DFT results

Ti3W2Al11 (P4mm), -2.4% uniaxial strain along [110]
functional: PET-OMat-S (machine-learned potential)
energy relative to the unstrained cell: 6.964 meV/atom
uniaxial stress, positive in tension: -6.250 GPa

K1 La1 O6 Ti2 (#123), (001)-plane biaxial strain: +2.4%
functional: DFT (PBEsol)
remark: doubtful
energy relative to the unstrained cell: 13.32 meV/atom